Simulation summary

| Formula | Symmetry | Case | Functional | Remark | Result |
|---|---|---|---|---|---|
| AgMo7 | P4/mmm | Mo_Ag^0, molybdenum-rich, 32 atoms/cell | DFT-HSE06 | doubtful: it includes the strain energy of another functional's geometry | formation enthalpy 0.00 eV |
| Ni5Ir4(110) slab | I4/mmm | t_film = 22.0 Å | vdW-DF2 | - | DOS within ~0.2 eV of EF 1.604 states/eV per atom |
| WTa2N3 | P3 | V_Ta^0 (6-fold site), relative to the pure elements, supercell of 36 atoms | DFT-r2SCAN | - | formation enthalpy -0.10 eV |
| SnPt3Sc2(10-10) slab | P-3m1 | t_film = 11.9 Å | r2SCAN+SOC | - | DOS within ~0.2 eV of EF 0.446 states/eV per atom |
| rock salt LaAs | Fm-3m | - | DFT-r2SCAN | - | frequency of the highest optical mode at Γ in the computed cell 147.6 cm⁻¹ |
| Zr5RuCo4 | P4/mmm | - | PBEsol+SOC | - | DOS within ~0.2 eV of EF 0.884 states/eV per atom; maximum site-projected spin moment 0.990 μB; magnitude of the largest atomic orbital magnetic moment 0.054 μB |
| PtY2Si | Amm2 | V_Si^0, supercell size: 24 atoms | GAM | - | DOS within ~0.4 eV of EF 0.731 states/eV per atom |
| ZrTe2 | C2/m | - | HISS | - | theoretical Eg 0.00 eV |
| K3H2GeNO3 | P-1 | V_N^0, relative to the pure elements, supercell of 40 atoms | DFT (LDA) | doubtful: it includes the strain energy of another functional's geometry | formation enthalpy 3.60 eV |
| Pb4S2SeTe(10-10) slab | R-3m | t_film = 6.2 Å | r2SCAN+rVV10 | - | E_surf 0.53 J/m^2 |
| LaPSe | Pnma | (010) surface, 11.6 Å film | r2SCAN+rVV10 | - | theoretical Eg 0.00 eV |
| FeNi3(0001) slab | P6_3/mmc | t_film = 8.0 Å | DFT-PBEsol | - | magnetic moment per atom 1.15 Bohr magnetons per atom |